First-principles data

compound & symmetry & system & method & remark & result \\
\hline
w-indium(III) nitride & - & N self-interstitial, host decomposition products as atomic reservoirs & r²SCAN with HSE06 band edges & further charges may be stable & formation energy with Fermi level at valence band top (charge +3) 1.05 eV \\
KHfS2F & P21/m & S on F's site, in the growth that favours it most & r²SCAN with HSE06 band edges & further charges may be stable & formation energy with Fermi level at valence band top (charge +2) -0.59 eV \\
scandium niobate & Pnc2, orthorhombic & Cl incorporated on the O sublattice, Wyckoff position 4c at (0.19, 0.21, 0.29), growth conditions giving the defect its lowest formation energy & r²SCAN with HSE06 band edges & further charges may be stable & formation energy with Fermi level at valence band top (charge +1) -2.04 eV \\
alpha-PbO2-type stannic oxide & Pbcn, orthorhombic & Nb incorporated on the Sn sublattice, Δμ at the growth limit of lowest defect ΔHf & r²SCAN with HSE06 band edges & further charges may be stable & formation energy with Fermi level at valence band top (charge +1) -3.17 eV; formation energy with Fermi level at valence band top (charge 0) -0.06 eV \\
SrCa8As6 & R-3 & interstitial Sr, in the growth that favours it most & r²SCAN+rVV10 with HSE06 band edges & further charges may be stable & formation energy with Fermi level at valence band top (charge +2) -1.31 eV; formation energy with Fermi level at valence band top (charge +1) 0.49 eV; formation energy with Fermi level at valence band top (charge 0) 2.48 eV \\
zircon-type lutetium orthovanadate & I41/amd, tetragonal & Cl incorporated on the O sublattice, Δμ at the growth limit of lowest defect ΔHf & r²SCAN with HSE06 band edges & further charges may be stable & formation energy with Fermi level at valence band top (charge +1) -1.18 eV \\
Ga1 In7 P8 & F-43m, cubic & Mn incorporated on the Ga sublattice, Δμ at the growth limit of lowest defect ΔHf & r²SCAN+rVV10 with HSE06 band edges & - & formation energy with Fermi level at valence band top (charge 0) 1.19 eV \\
scandium carbodiimide & R-3c, rhombohedral & Sc self-interstitial, host decomposition products as atomic reservoirs & r²SCAN with HSE06 band edges & further charges may be stable & formation energy with Fermi level at valence band top (charge +1) 0.07 eV \\
monoclinic HfO2 & P21/c & Sc on Hf's site, in the growth that favours it most & r²SCAN with HSE06 band edges & - & formation energy with Fermi level at valence band top (charge +1) 0.94 eV; formation energy with Fermi level at valence band top (charge 0) 1.64 eV; formation energy with Fermi level at valence band top (charge -1) 2.46 eV \\
yavapaiite-type BaGe(PO4)2 & - & Ba self-interstitial, Δμ at the growth limit of lowest defect ΔHf & r²SCAN with HSE06 band edges & further charges may be stable & formation energy with Fermi level at valence band top (charge +2) -2.94 eV; formation energy with Fermi level at valence band top (charge +1) 1.79 eV; formation energy with Fermi level at valence band top (charge 0) 5.28 eV \\
Cu1 Hf1 Sc1 Se4 & Imma, orthorhombic & Mn incorporated on the Hf sublattice, Δμ at the growth limit of lowest defect ΔHf & r²SCAN with HSE06 band edges & - & formation energy with Fermi level at valence band top (charge 0) 0.45 eV; formation energy with Fermi level at valence band top (charge -1) 0.77 eV; formation energy with Fermi level at valence band top (charge -2) 1.26 eV \\
BaHfSi3O9 & P-6c2 & Si on Hf's site, in the growth that favours it most & r²SCAN with HSE06 band edges & - & formation energy with Fermi level at valence band top (charge +1) -0.09 eV; formation energy with Fermi level at valence band top (charge 0) 1.05 eV; formation energy with Fermi level at valence band top (charge -2) 14.74 eV \\
scandium tantalate & Pnc2, orthorhombic & W incorporated on the Ta sublattice, Δμ at the growth limit of lowest defect ΔHf & r²SCAN with HSE06 band edges & further charges may be stable & formation energy with Fermi level at valence band top (charge +1) -3.37 eV; formation energy with Fermi level at valence band top (charge 0) 0.47 eV; formation energy with Fermi level at valence band top (charge -1) 4.97 eV; formation energy with Fermi level at valence band top (charge -2) 9.78 eV; formation energy with Fermi level at valence band top (charge -3) 15.68 eV \\
Ti3O3N2 & Cmcm & Nb on Ti's site, site 8f at 0 0.14 0.55, in equilibrium with the phases into which the crystal would decompose & r²SCAN with HSE06 band edges & further charges may be stable & formation energy with Fermi level at valence band top (charge +1) -1.86 eV \\
4H-silicon carbide & P63mc, hexagonal & Cu interstitial defect, Δμ at the growth limit of lowest defect ΔHf & r²SCAN with HSE06 band edges & - & formation energy with Fermi level at valence band top (charge +1) 3.23 eV \\
spinel magnesium orthogermanate & - & Cl incorporated on the O sublattice, Δμ at the growth limit of lowest defect ΔHf & r²SCAN with HSE06 band edges & - & formation energy with Fermi level at valence band top (charge +1) -0.65 eV \\
open-framework silicon (Si24) & - & substitutional Al, 8f (0, 0.43, 0.16), growth conditions giving the lowest defect formation energy & r²SCAN with HSE06 band edges & - & formation energy with Fermi level at valence band top (charge 0) 1.21 eV; formation energy with Fermi level at valence band top (charge -1) 1.24 eV \\
α-tungsten(VI) oxide & P4/ncc, tetragonal & W vacancy, Δμ at the growth limit of lowest defect ΔHf & r²SCAN with HSE06 band edges & The perfect crystal gains by a distortion that a defect or a carrier set off in another calculation, so it is probably unstable at 0 K, and these numbers are for the undistorted form & formation energy with Fermi level at valence band top (charge +1) 5.85 eV; formation energy with Fermi level at valence band top (charge -1) 8.78 eV; formation energy with Fermi level at valence band top (charge -2) 10.29 eV \\
α-zinc metaphosphate & C2/c, monoclinic & Zn self-interstitial, Δμ at the growth limit of lowest defect ΔHf & r²SCAN with HSE06 band edges & further charges may be stable & formation energy with Fermi level at valence band top (charge +1) -0.51 eV \\
clinopyroxene magnesium metagermanate & - & Al incorporated on the Ge sublattice, Δμ at the growth limit of lowest defect ΔHf & r²SCAN with HSE06 band edges & - & formation energy with Fermi level at valence band top (charge +1) 2.86 eV; formation energy with Fermi level at valence band top (charge 0) 1.87 eV; formation energy with Fermi level at valence band top (charge -1) 3.25 eV \\
ε-silver vanadium oxide & - & W incorporated on the vanadium sublattice, 4i site at (0.15, 0, 0.15), in equilibrium with the host's decomposition products & r²SCAN with HSE06 band edges & further charges may be stable & formation energy with Fermi level at valence band top (charge +1) -1.55 eV; formation energy with Fermi level at valence band top (charge 0) 0.32 eV \\
YWN3 & P21/m & Mn on W's site, in equilibrium with the phases into which the crystal would decompose & r²SCAN with HSE06 band edges & further charges may be stable & formation energy with Fermi level at valence band top (charge +1) 3.39 eV; formation energy with Fermi level at valence band top (charge 0) 3.89 eV; formation energy with Fermi level at valence band top (charge -1) 5.04 eV; formation energy with Fermi level at valence band top (charge -2) 6.70 eV; formation energy with Fermi level at valence band top (charge -3) 9.21 eV \\
Ge1 Pd1 S2 Se1 & C2/m, monoclinic & Gd incorporated on the Pd sublattice, Δμ at the growth limit of lowest defect ΔHf & r²SCAN+rVV10 with HSE06 band edges & - & formation energy with Fermi level at valence band top (charge +1) 0.53 eV; formation energy with Fermi level at valence band top (charge 0) 2.17 eV; formation energy with Fermi level at valence band top (charge -1) 4.08 eV \\
Mg2CdO3 & P-3m1 & Fe on Mg's site, in the growth that favours it most & r²SCAN with HSE06 band edges & - & formation energy with Fermi level at valence band top (charge +3) -4.17 eV; formation energy with Fermi level at valence band top (charge 0) 0.68 eV \\
C6H5Cu2N5 & P21/c, monoclinic & S incorporated on the N sublattice, defect on 4e at 0.29, 0.06, 0.78, at the chemical potentials of the phases the host would decompose to & r²SCAN+rVV10 with HSE06 band edges & further charges may be stable & formation energy with Fermi level at valence band top (charge +1) 0.85 eV \\
Ruddlesden-Popper Ba2SnO4 & I4/mmm & Gd on Ba's site, in the growth that favours it most & r²SCAN with HSE06 band edges & - & formation energy with Fermi level at valence band top (charge +1) -1.59 eV; formation energy with Fermi level at valence band top (charge 0) 2.57 eV; formation energy with Fermi level at valence band top (charge -1) 6.44 eV \\
Al2 Cs3 Sb3 & P21/m, monoclinic & Gd incorporated on the Cs sublattice, site 2e, (x, y, z) = (0.96, 0.25, 0.6), μ limit with the lowest defect E_form & r²SCAN+rVV10 with HSE06 band edges & - & formation energy with Fermi level at valence band top (charge +2) 0.61 eV \\
Ca1 O7 P2 Pd1 & Imma, orthorhombic & Cl incorporated on the O sublattice, Wyckoff position 16j (0.22, 0.14, 0.44), chemical potential limit giving the lowest defect formation energy & r²SCAN with HSE06 band edges & - & formation energy with Fermi level at valence band top (charge -1) 4.69 eV \\
Ruddlesden-Popper Ba2ZrO4 & I4/mmm, tetragonal & Zr self-interstitial, Δμ at the growth limit of lowest defect ΔHf & r²SCAN with HSE06 band edges & further charges may be stable & formation energy with Fermi level at valence band top (charge +2) -1.66 eV \\
Na3 O6 Rb2 Re1 & C2/m, monoclinic & Rb-on-Na antisite defect, 2a site (0, 0, 0), most favorable growth conditions for the defect & r²SCAN with HSE06 band edges & - & formation energy with Fermi level at valence band top (charge 0) 0.16 eV \\
Cd3 Mg1 O4 & Pmmm, orthorhombic & vanadium incorporated on the Mg sublattice, Δμ at the growth limit of lowest defect ΔHf & r²SCAN with HSE06 band edges & further charges may be stable; Its formation energy is below zero at every Fermi level, so either the crystal takes up this defect in bulk, or a competing phase that would limit it isn't listed & formation energy with Fermi level at valence band top (charge +3) -4.15 eV; formation energy with Fermi level at valence band top (charge +2) -3.30 eV \\
YAG (yttrium aluminum garnet) & - & W incorporated on the Y sublattice, Δμ at the growth limit of lowest defect ΔHf & r²SCAN with HSE06 band edges & - & formation energy with Fermi level at valence band top (charge +3) -6.20 eV; formation energy with Fermi level at valence band top (charge +2) -4.51 eV; formation energy with Fermi level at valence band top (charge +1) -1.45 eV; formation energy with Fermi level at valence band top (charge 0) 3.32 eV; formation energy with Fermi level at valence band top (charge -1) 9.28 eV \\